Simulation summary

Within DFT-r2SCAN, RhPdAl (I4mm, No. 107) is found to have an average Bader volume per Rh atom of 18.8 Å^3, an average Bader volume per Pd atom of 18.0 Å^3 and an average Bader volume per Al atom of 5.0 Å^3.
Within DFT-r2SCAN, Nb2V4Co3C3 (C2/c, No. 15) is found to have an average Bader volume per Nb atom of 13.7 Å^3, an average Bader volume per V atom of 8.8 Å^3, an average Bader volume per Co atom of 14.6 Å^3 and an average Bader volume per C atom of 10.3 Å^3.
C22H20F12HgN4P2 (P-1, No. 2) was studied in r2SCAN+rVV10, where its average Bader volume per N atom equals 11.2 Å^3, its average Bader volume per H atom equals 5.9 Å^3, its average Bader volume per Hg atom equals 21.5 Å^3, its average Bader volume per C atom equals 9.9 Å^3, its average Bader volume per P atom equals 2.1 Å^3 and its average Bader volume per F atom equals 14.5 Å^3.
Ag6ZnAl (P4/mmm) was studied in DFT-r2SCAN, where its average Bader volume per Ag atom equals 17.8 Å^3, its average Bader volume per Zn atom equals 13.9 Å^3 and its average Bader volume per Al atom equals 11.9 Å^3.
Within DFT-r2SCAN, Ba3Mg2In9 (Immm, No. 71) is found to have an average Bader volume per Ba atom of 28.8 Å^3, an average Bader volume per Mg atom of 10.6 Å^3 and an average Bader volume per In atom of 33.5 Å^3.
Within DFT-r2SCAN, CoPd2 (I4/mmm, No. 139) is found to have an average Bader volume per Co atom of 10.7 Å^3 and an average Bader volume per Pd atom of 15.3 Å^3.
Within DFT-r2SCAN, Na14LiBa14N6 (Fm-3m) is found to have an average Bader volume per Na atom of 50.3 Å^3, an average Bader volume per Li atom of 3.8 Å^3, an average Bader volume per Ba atom of 42.2 Å^3 and an average Bader volume per N atom of 21.5 Å^3.
Within DFT-r2SCAN, IrPd2Pt3 (C2/m, No. 12) is found to have an average Bader volume per Ir atom of 15.1 Å^3, an average Bader volume per Pd atom of 13.9 Å^3 and an average Bader volume per Pt atom of 15.5 Å^3.